Calculated properties

Interstitial N (Nᵢ) in dysprosium iron nitride (Dy₂FeN₃) (#71) was studied in r²SCAN (remark: 4f moments left out), where its volume that one added N atom takes up equals 9.6 Å³ and its change of the cell's net moment with one N atom added equals 1.02 μB.